First-principles data

| Formula | Space group | Theory | Result |
|---|---|---|---|
| Ti6LiAs2 | #189 | mBEEF | density of states within about 0.2 eV of the Fermi level 0.871 states/eV per atom |
| Hf3Cu2Zn | #123 | HSE06 | volume 17.4 Å³/atom |